Calculated properties

- monoclinic HfO2 [P21/c], interstitial Ti, charge -1, spin 1/2, about C1 symmetry, nucleus: Hf with 7 O at 2.10 to 2.30 Å and 1 Ti at 2.51 Å, 2.51 Å from the atom with the most spin: DD-PBE0 on HSE06 geometries (remark: hardly checked against measurements for such a metal; the orbital term is left out, and may be large; the isotropic part lacks core polarization) isotropic ¹⁷⁷Hf hyperfine coupling a -5.47 MHz, axial ¹⁷⁷Hf hyperfine coupling b (A∥ = a + 2b) 3.26 MHz